We ran r2SCAN with HSE06 band edges on P(S) in InS (Pnnm) (in the growth that favours it most) (remark: further charges may be stable) and found that its energy of formation for net charge +2 with the electron chemical potential at the VBM is 0.73 eV, its energy of formation for net charge +1 with the electron chemical potential at the VBM is 0.71 eV and its energy of formation for net charge -1 with the electron chemical potential at the VBM is 2.25 eV.
When F on O's site in CaBiO(CO3)F (Pcca) (site 4d at 0.25 0 0.0) is calculated with hybrid DFT (HSE06) (remark: The perfect crystal gains by a distortion that a defect or a carrier set off in another calculation, so it is probably unstable at 0 K, and these numbers are for the undistorted form), the (+/-) thermodynamic transition level above the valence band edge is 3.70 eV and the (+/-) thermodynamic transition level below the conduction band edge is 0.33 eV.
When the Eu3NbO6 (010) surface (P21/c) (top layer O, then O and EuO) is calculated with DFT (r2SCAN), the surface energy is 0.99 J/m².
We ran r2SCAN+rVV10 on the In2AlAs3 (100) surface (I-4m2) (top layer In2AlAs3, then In2AlAs3) and found that its perpendicular relaxation of the outermost indium atoms away from the slab's central plane is -0.45 Å and its perpendicular relaxation of the outermost aluminum atoms away from the slab's central plane is -0.49 Å.
When the MgHfN2 (100) surface (I41/amd) (top layer MgHfN2, then MgHfN2) is calculated with DFT (r2SCAN), the surface energy is 1.39 J/m².
When the (Al(Zr)–Ga(Zr)) defect complex in baddeleyite (ZrO2) is calculated with PBE0 (remark: the host may rearrange around Al_Zr–Ga_Zr(+2); the host may rearrange around Al_Zr–Ga_Zr(+1)), the (2+/+) thermodynamic transition level above the valence band edge is 0.80 eV.
When In on Ga's site next to Ti on Ga's site in β-Ga2O3 (C2/m) is calculated with PBE0, the (+/0) thermodynamic transition level above the valence band edge is 3.92 eV.
We ran hybrid DFT (HSE06) on interstitial H next to interstitial H in cubic Sc2O3 (Ia-3) and found that its net spin moment at charge +2 is 0 μB, its net spin moment at charge 0 is 0 μB and its net spin moment at charge -2 is 0 μB.